Simulation summary

Formula & Symmetry & Case & Functional & Remark & Electron affinity χ [eV] & experiment \\
\hline
B1 aluminium nitride(001) surface & - & 18.2 Å thick & r2SCAN+rVV10 & - & 1.11 & AlN (P63mc): electron affinity 1.9 eV \\
TiPtSe2Te2 & - & two-dimensional crystal & HSE & doubtful & 4.41 & - \\
calcium difluoride(010) surface & Pmc2_1 & 4.2 Å thick & GGA-PBE & - & 2.60 & - \\
lithium indium disulfide(11-20) surface & R3m & 5.6 Å thick & GGA-PBEsol & - & 3.72 & - \\
CdZn2SSe2(010) surface & Cm & 8.1 Å thick & DFT-LDA & - & 4.42 & - \\
In4TeS3 & - & two-dimensional crystal & GGA-PBEsol & doubtful & 3.77 & - \\
C & Fd-3m & (111) surface, 10.3 Å film, hydrogen-capped & HSE06@PBE & - & 0.70 & - \\
MnPtS4 & P2/m & two-dimensional crystal, layer number N = 1 & rev-vdW-DF2 & - & 5.78 & - \\
sodium metatantalate(11-20) surface & R3c & 11.0 Å thick & r²SCAN & - & 3.30 & - \\
herzenbergite (stannous sulfide) & - & (110) slab, 5.7 Å thick & DFT-LDA & - & 4.61 & SnS (Pnma): electron affinity 3.65 eV (single crystal, 300 K, XPS and IPES) \\
GaAlB2N4(11-20) surface & P3m1 & 4.3 Å thick & AM05 & - & 3.33 & - \\
Li3AgCl3Br(100) surface & I4mm & 12.9 Å thick & GGA-PBE & - & 3.20 & - \\
ZrO2 & P42/nmc & (100) surface, 9.0 Å film & DFT-LDA & - & 2.49 & ZrO2 (phase not stated): electron affinity 2.4 eV \\
SnGeSe4 & C2/m & two-dimensional crystal, layer number N = 1 & PBE+D3(BJ) & - & 5.48 & - \\
Al4P3As(11-20) surface & R3m & 7.9 Å thick & GGA-PBE & - & 4.31 & - \\
corundum (aluminum(III) oxide) & - & (0001) slab, 8.8 Å thick & PBEsol+D3(BJ) & - & 1.84 & Al2O3 (phase not stated): electron affinity 1.35 eV \\
Hf4Se3S5 & Cm & sheet, 1 layer & DFT-LDA & - & 5.47 & - \\
CaCuP & P63/mmc & (11-20) surface, 8.0 Å film & GGA-PBEsol & - & 2.91 & - \\
α-magnesium dihydride(100) surface & P4_2/mnm & 11.2 Å thick & GGA-PBEsol & - & 2.91 & - \\
β-trisilicon tetranitride(0001) surface & P6_3/m & 7.3 Å thick & DFT-LDA & - & 4.37 & Si3N4 (amorphous): electron affinity 2.1 eV \\
Re3Se4Cl & P-1 & two-dimensional crystal, layer number N = 1 & PBE+D3(BJ) & - & 5.13 & - \\
alpha-cadmium diphosphide(010) surface & - & 11.0 Å thick & GGA-PBE & - & 3.92 & - \\
RbLiS(100) surface & P4/nmm & 6.5 Å thick & HSE06@PBE & - & 1.72 & - \\
In2Al3AsSb4 & R3m & (11-20) surface, 8.9 Å film & PBE+D3(BJ) & - & 3.95 & - \\
diantimony tritelluride & R-3m & two-dimensional crystal, 2L & DFT-LDA & - & 4.59 & - \\
beta-trigermanium tetranitride(0001) surface & P6_3/m & 4.6 Å thick & HSE06@PBE & - & 5.47 & - \\
Ge2STe(010) surface & Cm & 4.0 Å thick & WC & - & 3.88 & - \\
sodium tetrathiophosphate & - & (001) thin film, approximately 14 Å thick, indexed in the unit cell of the ordered structure & HSE06@PBE & - & 2.90 & - \\
TiSnO4(100) surface & I-4m2 & 5.8 Å thick & GGA-PBE & - & 4.28 & - \\
silver monochloride(10-10) surface & P6_3mc & 7.3 Å thick & HSE06@PBE & - & 4.43 & AgCl (Fm-3m): electron affinity 3 eV \\
YScInN3(010) surface & Imm2 & 4.7 Å thick & r2SCAN+rVV10 & - & 2.23 & - \\
caesium hexafluorozirconate(10-10) surface & P-3m1 & 21.4 Å thick & GGA-PBE & - & 0.61 & - \\